First-principles data

Mo3Sb7 [Im-3m]
functional: r2SCAN0
lattice parameter a: 9.525 angstrom
experiment: a = 9.591 Å (Ir3Ge7 type)